Simulation summary

When the (111) surface of Cu (space group Fm-3m) (4.1 Å film) is calculated with DFT-PBEsol, the mean nearest-neighbor separation is 2.513 Å, the film thickness measured between the outermost atomic centers is 2.048 Å and the smallest interatomic separation is 2.513 Å.
We ran DFT-PBEsol on the (001) surface plane of gold diantimonide (AuSb2) (space group Pa-3, #205) (t_film = 6.7 Å) and found that its mean nearest-neighbor separation is 2.708 Å, its film thickness measured between the outermost atomic centers is 4.914 Å and its smallest interatomic separation is 2.705 Å.
We ran DFT (LDA) on the FeB-type titanium monosilicide (001) surface (t_film = 9.9 Å) and found that its mean nearest-neighbor separation is 2.427 Å, its film thickness measured between the outermost atomic centers is 9.031 Å and its smallest interatomic separation is 2.347 Å.
When the (110) surface plane of aluminum antimonide (AlSb) (space group F-43m, #216) (t_film = 4.4 Å) is calculated with DFT-PBEsol, the mean nearest-neighbor separation is 2.621 Å, the film thickness measured between the outermost atomic centers is 2.750 Å and the smallest interatomic separation is 2.621 Å.
We ran rev-vdW-DF2 on a two-dimensional structure of molybdenum tungsten telluride MoWTe4 (space group C2/m, #12) (2 ML) and found that its mean nearest-neighbor separation is 2.731 Å, its vertical distance between the top and bottom atoms is 10.67 Å and its mean spacing of neighbouring layers is 7.034 Å.
When a (001)-oriented slab of Ag-Cu-Al compound Ag2CuAl2 (~9 Å thick ({110} of the parent tetragonal lattice), outermost Ag replaced by Pt) is calculated with DFT-PBE, the mean nearest-neighbor separation is 2.511 Å, the vertical distance between the top and bottom atoms is 7.197 Å and the minimum distance d_min from a substitution site to any atom in the rest of the slab is 2.388 Å.
We ran DFT-PBEsol on the (0001) surface plane of W-Mo compound W4Mo (space group R-3m, #166) (t_film = 9.1 Å) and found that its mean nearest-neighbor separation is 2.574 Å, its film thickness measured between the outermost atomic centers is 7.665 Å and its smallest interatomic separation is 2.483 Å.
When the (010) surface plane of cobalt nickel boride CoNiB2 (space group Pmc2_1, #26) (t_film = 3.9 Å) is calculated with DFT-PBE, the mean nearest-neighbor separation is 1.842 Å, the film thickness measured between the outermost atomic centers is 2.493 Å and the smallest interatomic separation is 1.693 Å.
We ran DFT-r2SCAN on the (010) surface of demicheleite-(I) (BiSI) (space group Pnma) (8.4 Å film) and found that its mean nearest-neighbor separation is 2.682 Å, its film thickness measured between the outermost atomic centers is 6.848 Å and its smallest interatomic separation is 2.524 Å.
We ran DFT-PBE on the (101) surface of gamma-TiCu (space group P4/nmm) (8.3 Å film) and found that its mean nearest-neighbor separation is 2.576 Å, its film thickness measured between the outermost atomic centers is 7.339 Å and its smallest interatomic separation is 2.488 Å.
When the (110) surface plane of copper zinc oxide CuZnO2 (space group Pmma, #51) (t_film = 6.0 Å) is calculated with DFT-PBEsol, the mean nearest-neighbor separation is 1.885 Å, the film thickness measured between the outermost atomic centers is 4.031 Å and the smallest interatomic separation is 1.826 Å.
When the GeSi2N4 (010) surface (space group P2_1/m, #11) (t_film = 5.9 Å) is calculated with DFT-PBEsol, the mean nearest-neighbor separation is 1.692 Å, the film thickness measured between the outermost atomic centers is 4.953 Å and the smallest interatomic separation is 1.614 Å.
We ran DFT-PBE on the (010) surface of ScNbSi4 (space group Amm2) (3.6 Å film) and found that its mean nearest-neighbor separation is 2.471 Å, its film thickness measured between the outermost atomic centers is 3.008 Å and its smallest interatomic separation is 2.364 Å.
When the (0001) surface of ScAu3 (space group P63/mmc) (7.2 Å film) is calculated with DFT-PBE, the mean nearest-neighbor separation is 2.891 Å, the film thickness measured between the outermost atomic centers is 4.896 Å and the smallest interatomic separation is 2.809 Å.
We ran DFT-PBEsol on the Ta3Ge5Si (001) surface (space group C2, #5) (t_film = 20.1 Å) and found that its mean nearest-neighbor separation is 2.617 Å, its film thickness measured between the outermost atomic centers is 18.38 Å and its smallest interatomic separation is 2.515 Å.
When the (001) surface plane of Cu-Ni-Sn compound CuNi3Sn2 (space group Immm, #71) (t_film = 6.4 Å) is calculated with DFT-PBE, the mean nearest-neighbor separation is 2.560 Å, the film thickness measured between the outermost atomic centers is 4.125 Å and the smallest interatomic separation is 2.477 Å.
We ran DFT (LDA) on the (11-20) surface plane of indium aluminum antimonide In2AlSb3 (space group P3m1, #156) (t_film = 4.5 Å) and found that its mean nearest-neighbor separation is 2.674 Å, its film thickness measured between the outermost atomic centers is 2.988 Å and its smallest interatomic separation is 2.595 Å.
We ran DFT-PBEsol on the layered LiMoO2 (11-20) surface (space group R-3m, #166) (t_film = 6.9 Å) and found that its mean nearest-neighbor separation is 2.010 Å, its film thickness measured between the outermost atomic centers is 5.641 Å and its smallest interatomic separation is 1.960 Å.
When the (11-20) surface plane of magnesium cadmium zinc oxide Mg2CdZnO4 (space group R3m, #160) (t_film = 7.8 Å) is calculated with DFT-PBE, the mean nearest-neighbor separation is 1.982 Å, the film thickness measured between the outermost atomic centers is 8.368 Å and the smallest interatomic separation is 1.786 Å.
We ran DFT-PBEsol on the orthorhombic dicobalt phosphide (010) surface (t_film = 6.9 Å) and found that its mean nearest-neighbor separation is 2.175 Å, its film thickness measured between the outermost atomic centers is 5.283 Å and its smallest interatomic separation is 2.148 Å.
When the (110) surface plane of manganese iridium germanide Mn2IrGe (space group F-43m, #216) (t_film = 6.2 Å) is calculated with DFT-PBEsol, the mean nearest-neighbor separation is 2.492 Å, the film thickness measured between the outermost atomic centers is 4.564 Å and the smallest interatomic separation is 2.453 Å.
We ran rev-vdW-DF2 on a sheet of Ge2Si (space group I4/mmm) (3 layers) and found that its mean nearest-neighbor separation is 2.711 Å, its vertical distance between the top and bottom atoms is 13.64 Å and its mean spacing of neighbouring layers is 5.361 Å.
When the (10-10) surface plane of gallium aluminum nitride Ga5AlN6 (space group P31m, #157) (t_film = 14.4 Å) is calculated with DFT-PBE, the mean nearest-neighbor separation is 1.914 Å, the film thickness measured between the outermost atomic centers is 12.89 Å and the smallest interatomic separation is 1.849 Å.
When the orthorhombic platinum silicide (100) surface (space group Pnma, #62) (t_film = 11.2 Å) is calculated with DFT-PBEsol, the mean nearest-neighbor separation is 2.391 Å, the film thickness measured between the outermost atomic centers is 10.12 Å and the smallest interatomic separation is 2.341 Å.